At the r2SCAN meta-GGA level, the (001) surface plane of orthorhombic NbPS in Immm, No. 71 (6.0 Å film) (remark: doubtful: it includes the strain energy of another functional's geometry) shows a surface energy of 1.50 J m-2.